Calculated properties

| crystal | symmetry | functional | bulk modulus [GPa] |
|---|---|---|---|
| Li4IrO4 | C2/m | r²SCAN | 71 |
| Na7In2IO10 | C2/m | r²SCAN | 76 |